unsupported (101) nanosheet comprising 5 cationic layers of t-Hf0.5Zr0.5O2 (P42/nmc), indexed on a 3.6 × 3.6 × 5.2 Å cell, Hf and Zr in alternate planes, with 1 × (3 O replaced by 2 N) on each face per 45 Å² cell | r²SCAN+rVV10 (remark: not checked against measurements; it may have no barrier to the lower form; only metastable) | mean bond length of N bound to 3 cations (at the face with the lower vacuum level) 2.11 Å | mean Bader charge of N bound to 3 cations (at the face with the lower vacuum level) -1.66 e | mean bond length of O bound to 2 cations (at the face with the lower vacuum level) 2.02 Å | mean Bader charge of O bound to 2 cations (at the face with the lower vacuum level) -1.32 e | mean bond length of O bound to 3 cations (at the face with the lower vacuum level) 2.18 Å | mean Bader charge of O bound to 3 cations (at the face with the lower vacuum level) -1.36 e
unsupported (11-20) nanosheet of 10 cation layers taken from the wurtzite polymorph of AlN (P6_3mc), equilibrium in-plane lattice, per-area values based on the as-cut area, adsorbate-free | r²SCAN+rVV10 (remark: not checked against measurements) | mean bond length of N bound to 3 cations (at the surface) 1.81 Å | mean Bader charge of N bound to 3 cations (at the surface) -2.34 e